Calculated properties

near-interfacial V_O in an amorphous HfO2/InGa3Zn2O8 bilayer, both layers amorphous, 6.3 Å from interface 2 in a-InGa3Zn2O8, coordinated by 3 Ga and 1 Zn by hybrid DFT (HSE06) (remark: one site in one model; one charge is only metastable; the glass itself may hold the carrier; a nearby site is lower; a lower state of another sort isn't counted; a lower structure may be missing; this method missed its lab check) => thermodynamic charge-state transition energy (+2/+1) measured from the valence band top of amorphous InGa3Zn2O8 2.89 eV, trap depth below the conduction band of amorphous InGa3Zn2O8, +2/+1 transition -0.03 eV, thermodynamic charge-state transition energy (+2/+1) measured from the valence band top of amorphous HfO2 2.63 eV, trap depth below the conduction band of amorphous HfO2, +2/+1 transition 2.92 eV
interstitial O near the a-Al2O3/a-InGa3Zn2O8 interface, 0.9 Å into the amorphous InGa3Zn2O8 from interface 2, bonded to 1 Al + 1 Ga + 1 O at charge +2, bonded to 1 Ga + 1 In + 1 Zn at charge -2 by hybrid DFT (HSE06) (remark: one site in one model; the glass itself may hold the carrier; this method missed its lab check) => thermodynamic charge-state transition energy (+2/0) measured from the valence band top of amorphous InGa3Zn2O8 0.80 eV, trap depth below the conduction band of amorphous InGa3Zn2O8, +2/0 transition 2.06 eV, thermodynamic charge-state transition energy (+2/0) measured from the valence band top of amorphous Al2O3 0.42 eV, trap depth below the conduction band of amorphous Al2O3, +2/0 transition 5.01 eV